Simulation summary

At the r²SCAN+D3(BJ) level, the (11-20) surface of SrBeAsH (P3m1) (4.0 Å film) shows a conduction band minimum below the vacuum level of 2.36 eV.
At the PBEsol level, a (11-20) slab of YZnAsO (R-3m) (t<sub>film</sub> = 9.8 Å) shows a conduction band minimum below the vacuum level of 3.08 eV.
At the r2SCAN level, a (001) slab of SrHN (Cmcm) (t<sub>film</sub> = 8.1 Å) shows a conduction band minimum below the vacuum level of 1.16 eV.
At the r2SCAN level, a (001) slab of orthorhombic LuAP (t<sub>film</sub> = 10.2 Å) shows a conduction band minimum below the vacuum level of 2.44 eV.
According to PBEsol, the (110) surface of Rb3CoH6 (Fm-3m) (11.9 Å film) has a conduction band minimum below the vacuum level of 1.45 eV.
According to LDA, the (110) surface of CsKPdH2 (I4mm) (9.0 Å film) has a conduction band minimum below the vacuum level of 1.81 eV.
According to PBEsol, a (11-20) slab of LaLuO<sub>3</sub> (lanthanum lutetium oxide) (P3m1) (t<sub>film</sub> = 7.5 Å) has a conduction band minimum below the vacuum level of 1.37 eV.
According to r2SCAN, the (110) surface of half-Heusler TiIrAs (F-43m) (4.2 Å film) has a conduction band minimum below the vacuum level of 3.94 eV.
At the HISS level, a (001) slab of VNbO<sub>4</sub> (I4<sub>1</sub>/a) (t<sub>film</sub> = 5.1 Å) shows a conduction band minimum below the vacuum level of 4.05 eV.
Experimentally, AlSb (zincblende, F-43m) has an electron affinity of 3.6 eV (300 K). At the HISS+SOC level, a (001) slab of AlSb (aluminum antimonide) (P4<sub>2</sub>/mnm) (t<sub>film</sub> = 10.9 Å) shows a conduction band minimum below the vacuum level of 3.97 eV.
According to HISS, a (010) slab of InGaAlP<sub>3</sub> (Cc) (t<sub>film</sub> = 11.9 Å) has a conduction band minimum below the vacuum level of 3.81 eV.
At the PBEsol level, a (100) slab of BaBF<sub>5</sub> (Pmn2<sub>1</sub>) (t<sub>film</sub> = 9.9 Å) shows a conduction band minimum below the vacuum level of 1.34 eV.
At the PBEsol level, the (010) surface of PbCdSn2Te4 (C2/m) (4.4 Å film) shows a conduction band minimum below the vacuum level of 3.77 eV.
At the PBEsol level, the (010) surface of Cd3ZnSe3Te (Cm) (6.4 Å film) shows a conduction band minimum below the vacuum level of 3.91 eV.
At the r2SCAN level, a (010) slab of ordered Cd<sub>0.8</sub>Zn<sub>0.2</sub>Se<sub>0.4</sub>Te<sub>0.6</sub> (Imm2) (t<sub>film</sub> = 4.4 Å) shows a conduction band minimum below the vacuum level of 3.53 eV.
At the rev-vdW-DF2 level, a freestanding sheet of PtTeCl<sub>2</sub> (P-1) (4 monolayers) shows a conduction band minimum below the vacuum level of 5.68 eV.
At the PBEsol level, the (100) surface of In5AsSb4 (Imm2) (9.1 Å film) shows a conduction band minimum below the vacuum level of 3.87 eV.
At the mTASK level, a (010) slab of AgZnGaTe<sub>3</sub> (Cm) (t<sub>film</sub> = 10.8 Å) shows a conduction band minimum below the vacuum level of 3.06 eV.
At the HSE06 level, a (100) slab of CdVO<sub>3</sub> (Pnma) (t<sub>film</sub> = 7.1 Å) shows a conduction band minimum below the vacuum level of 2.65 eV.
According to r²SCAN+D3(BJ), a sheet of Ag2TeI6 (P-31m) (4 layers) has a conduction band minimum below the vacuum level of 4.59 eV.
At the r2SCAN level, the (010) surface of AgGe2As3 (Cc) (12.2 Å film) shows a conduction band minimum below the vacuum level of 4.62 eV.
At the PBEsol level, a (100) slab of ordered Hg<sub>0.5</sub>Zn<sub>0.5</sub>S (Pna2<sub>1</sub>) (t<sub>film</sub> = 10.2 Å) shows a conduction band minimum below the vacuum level of 4.60 eV.
According to r2SCAN, a (110) slab of ordered ZnSe<sub>0.5</sub>Te<sub>0.5</sub> (I-42d) (t<sub>film</sub> = 14.5 Å) has a conduction band minimum below the vacuum level of 3.55 eV.
According to PBEsol, a neutral Te vacancy (VTe) (site 2 of 2) in a sheet of ordered MoS<sub>0.5</sub>Se<sub>0.5</sub>Te (36-atom supercell) (remark: doubtful) has a conduction band minimum below the vacuum level of 4.30 eV.